| compound | space group | functional | result |
|---|---|---|---|
| ZrCrIn5 | P4/mmm | r²SCAN | field gradient Vzz (Zr) -1.39 ×10²¹ V/m²; field gradient's asymmetry (Zr) 0.00; quadrupole coupling size (Zr) 5.94 MHz; highest NQR line (Zr) 1.78 MHz; field gradient Vzz (Cr) 0.31 ×10²¹ V/m²; field gradient's asymmetry (Cr) 0.00 |
| monoclinic Ti<sub>3</sub>NbMo | No. 12 | r²SCAN | field gradient Vzz (Nb) 1.47 ×10²¹ V/m²; field gradient's asymmetry (Nb) 0.14; quadrupole coupling size (Nb) 11.4 MHz; highest NQR line (Nb) 1.90 MHz; field gradient Vzz (Mo) 4.14 ×10²¹ V/m²; field gradient's asymmetry (Mo) 0.55 |